First-principles data

formula	method	electron barrier [eV]
Bi(0001)/ZrO2(101) (tetragonal zirconia type)	r2SCAN+rVV10 with HSE06 band edges	1.65